Simulation summary

| formula | symmetry | case | theory | minimum Mn–Se interatomic distance in charge state +2 [angstrom] |
|---|---|---|---|---|
| rock-salt PbSe | Fm-3m | interstitial Mn | r²SCAN+rVV10 | 2.55 |